r2SCAN+rVV10 predicts that MoOF4 adsorbed on a full inhibitor layer of (dimethylamino)trimethylsilane (bound by SiMe3(NMe2) + H* → SiC3H9* + C2H7N; 2.7 per nm²), less one molecule per cell, on amorphous Al2O3 with 7.2 OH per 100 Å² of surface (supercell area of 1.11 nm²) (remark: one patch of a glass that a learned potential made; the slab has a lower form) has a minimum interatomic distance between F of the adsorbed molecule and H of the substrate surface of 1.86 Å, a minimum interatomic distance between Mo of the adsorbed molecule and O of the substrate surface of 2.27 Å, a vertical distance of the precursor's Mo above the undisturbed layer's highest heavy atom of -1.4 Å and a net charge of the adsorbed molecule by Bader charge analysis of -0.14 e.
r2SCAN+rVV10 predicts that MoOF4 adsorbed on a full inhibitor layer of acetic acid (bound by AcOH + NH2* → C2H3O2* + NH3; 4.3 per nm²) on amorphous Si3N4 with 4.3×10¹⁴ cm⁻² NH2 and 4.3×10¹⁴ cm⁻² NH (supercell area of 1.16 nm²) (remark: one patch of a glass that a learned potential made; the slab has a lower form) has a minimum interatomic distance between F of the adsorbed molecule and H of the substrate surface of 2.09 Å, a nearest-neighbor distance from the molecule's Mo to inhibitor O of 2.30 Å, a vertical distance of the precursor's Mo above the undisturbed layer's highest heavy atom of 0.3 Å and a net charge of the adsorbed molecule by Bader charge analysis of -0.10 e.